Simulation summary

formula & system & method & remark & activation energy of the vacancy hop relative to Ir's own (barrier difference less binding) [eV] \\
\hline
Ge_Ir substitutional defect in amorphous Ir$_{45}$Ta$_{55}$ & sample mean, one value per site & PBEsol on r²SCAN geometries & the same calculation in r2SCAN missed its lab check; a learned potential made the glass; only 2 sites gave a value; sites were chosen for an easy hop of the host's atom & -0.59 \\
Ag_Ir substitutional defect in amorphous Ir$_{45}$Ta$_{55}$ & sample mean, one value per site & RPBE on r²SCAN geometries & the same calculation in r2SCAN missed its lab check; a learned potential made the glass; only 2 sites gave a value; sites were chosen for an easy hop of the host's atom & -0.40 \\